{"formula": "FeAg24Sn7", "sg": "Imm2", "xc": "LDA", "remark": "the magnetic order is undecided", "magnetic moment per atom [Bohr magnetons per atom]": 0.10}
{"formula": "orthorhombic BiO4N", "sg": "Aem2, orthorhombic", "xc": "G₀W₀@r2SCAN", "one-shot GW band gap [eV]": 5.14}
{"formula": "monoclinic Ta3CoLu12O28", "sg": "C2, monoclinic", "xc": "PBE0", "calculated bandgap [eV]": 2.56}
{"formula": "tetragonal SnHf2", "sg": "I4/mcm, tetragonal", "case": "(112)-oriented surface", "xc": "r2SCAN", "work function [eV]": 3.85}
{"formula": "tetragonal HgNa2O2", "sg": "I4/mmm, tetragonal", "xc": "r2SCAN", "calculated density [g/cc]": 6.06, "ΔE vs. competing phases [meV per atom]": -143, "cohesive energy per atom [eV atom⁻¹]": 2.87}
{"formula": "orthorhombic Ta10MgBa4O30", "sg": "Imm2, orthorhombic", "case": "(011)-oriented surface", "xc": "r2SCAN", "remark": "perhaps lowered by a distortion", "surface energy σ [J/m^2]": 1.20}
{"formula": "monoclinic In2Ag2SiS6", "sg": "Cc, monoclinic", "case": "interstitial As atom", "xc": "the study of a defect in DD-RSH-CAM (with r2SCAN's lattice and size correction)", "DD-RSH-CAM donor ionization energy [eV]": 1.32, "defect acceptor level above the VBM (DD-RSH-CAM) [eV]": 2.11, "depth of the deepest CTL from the closest band edge (DD-RSH-CAM functional) [eV]": 1.32}
{"formula": "tetragonal HfTe4", "sg": "P4/mcc, tetragonal", "xc": "r2SCAN", "volume per atom [Å³/atom]": 32.3}
{"formula": "monoclinic NbInO4", "xc": "PBE0", "magnetic moment per atom [Bohr magnetons per atom]": 0.00}
{"formula": "PtSnSi", "sg": "R-3m", "case": "(0001) surface", "xc": "RPBE", "remark": "on (0001), nearest to Pt and Sn", "activation barrier Ea for dissociating gaseous H2 on the surface, calculated with the RPBE functional [eV]": 1.18, "RPBE transition-state energy for H2 dissociation [eV]": 1.18, "RPBE dissociative adsorption energy of H2 (adjacent fragments) [eV]": 0.91}
{"formula": "orthorhombic ZnCuKTe2", "sg": "Pnma, orthorhombic", "xc": "r2SCAN", "formation enthalpy [eV atom⁻¹]": -0.62}
{"formula": "monoclinic BiLiSi2O6", "sg": "C2/c, monoclinic", "xc": "DD-r2SCANH with spin-orbit coupling", "Eg^dir − Eg (DD-r2SCANH) [eV]": 0.00}
{"formula": "SnTa3S6", "sg": "P63/mcm", "xc": "r2SCAN+rVV10", "calculated density [g/cc]": 6.80, "ΔE vs. competing phases [meV per atom]": -23, "cohesive energy per atom [eV atom⁻¹]": 5.84, "density of states at the Fermi level [per eV per atom]": 0.25}
{"formula": "trigonal GdSiCl", "sg": "P-3m1, trigonal", "xc": "r2SCAN+rVV10", "incompressibility [GPa]": 38}
{"formula": "tetragonal Pt6ScSb", "sg": "P4/mmm, tetragonal", "xc": "r2SCAN", "shear modulus [GPa]": 64, "elastic modulus (E) [GPa]": 173}
{"formula": "Hg3BeTe4", "sg": "P-43m", "xc": "HSE06+D3", "calculated bandgap [eV]": 1.10}